When monoclinic SrSn2F6 (No. 15) is calculated with r2SCAN meta-GGA, the EFG tensor eigenvalue Vzz for Sr is 4.27 ×10²¹ V/m², the (Vxx − Vyy)/Vzz at the Sr site is 0.14, the magnitude of CQ(Sr) is 31.5 MHz, the highest NQR transition frequency for Sr is 5.24 MHz, the EFG tensor eigenvalue Vzz for Sn is -21.7 ×10²¹ V/m² and the (Vxx − Vyy)/Vzz at the Sn site is 0.35.